When tetragonal AgCdCuSe4Si [I-4] (using the AgCuZnSiSe4 cell parameters) is calculated with DFT (PBEsol), the calculated smallest direct gap is 0.463 eV. When InGa4PAs4 [R3m] (+1.5% biaxial strain in the (0001) plane) is calculated with HSE06 hybrid DFT, the calculated smallest direct gap is 0.822 eV, the energy relative to the unstrained cell is 5.121 meV/atom and the mean in-plane stress, positive in tension is 2.269 GPa.